Simulation summary

Formula, Case, Method, Remark, C 1s XPS binding energy referred to the vacuum level of the surface before adsorption and calibrated to a single measured peak [eV]
(101)-oriented α-cristobalite SiO₂ with a single-silanol surface concentration of 4.9 × 10¹⁴ cm⁻², "C atom (in C4H11NSi; bonded to 3 H and N) of the adsorbed product of the step O-SiMe2(NMe2)* + H → O-SiMe2(NMeCH2)* + H2 (earlier: SiMe2(NMe2)2 binds at O-H and loses NMe2 as HNMe2), at a coverage of 0.61/nm²", PBEsol ΔSCF on r2SCAN+rVV10 geometries, "its lab check passed, but had no case like this; the product may have lower forms", 291.22